Calculated properties

BaPdSi2 in Pmmn, (010) surface, ending in Si over BaPd by r2SCAN => change in distance of the outermost Si atoms from the slab midplane on relaxation -0.30 Å
tetragonal intermetallic MnCo₂Ga₃ in P4/mmm, (100) surface, terminated by a half-occupied layer of MnCo₂ over 3 Ga by r2SCAN => change in distance of the outermost Mn atoms from the slab midplane on relaxation -0.10 Å, change in distance of the outermost Co atoms from the slab midplane on relaxation -0.40 Å